First-principles data

When Sn$_5$La$_8$Te (I-4, tetragonal) is calculated with LDA, the near-Fermi-level density of states (DOS, window half-width ≈ 0.4 eV) is 0.755 states/eV per atom. When a neutral silicon-on-platinum antisite in Pt$_2$EuSi$_2$ (Fmmm, orthorhombic) (calculated in a cell of 30 atoms) is calculated with PBEsol, the total spin moment m$_s$ of the cell is 0.000 μB and the maximum site-projected spin moment is 6.648 μB. When a neutral selenium-on-tellurium antisite (site 3 of 7) in Sn$_4$Ge$_4$SeTe$_7$ (P1, triclinic) (supercell size: 32 atoms, reference: pure elements) is calculated with r2SCAN, the formation energy E$_f$ is -0.17 eV. We ran LDA on a neutral silicon-site vacancy (site 1 of 5) in Ge$_9$Si$_5$ (Cm, monoclinic) (calculated in a cell of 42 atoms) and found that its calculated electronic gap between occupied and empty levels is 0.000 eV. We ran r2SCAN+D3(BJ)-ATM on a nanosheet of Mo$_3$W$_2$S$_2$Se$_8$ (Cm, monoclinic) (thickness of 2 layers) and found that its average electron effective mass is 0.49 mₑ. We ran mBEEF on HfFe6Sn6 (P6/mmm) (remark: not the ground state) and found that its net magnetization is 1.13 μB per atom. When Ga$_4$In$_4$Se$_7$Te (Pm, monoclinic) is calculated with rVV10, the calculated electronic gap between occupied and empty levels is 0.035 eV. When a fluorine dopant on a nitrogen site in InTi$_4$MgN$_2$ (P-6m2, hexagonal) (sublattice concentration 1/8) is calculated with PBEsol, the near-Fermi-level density of states (DOS, window half-width ≈ 0.4 eV) is 0.606 states/eV per atom.